DFT results

We ran DFT (PBE) on ZrTaAlC (P-3m1) (remark: doubtful: it includes the strain energy of another functional's geometry) and found that its heat of formation is -0.63 eV per atom. We ran PW91 on PbBi2Te4 (I-4m2) and found that its heat of formation is -0.17 eV per atom. When PbBi2Te4 (R-3m) is measured, the formation enthalpy is -0.222 eV/atom.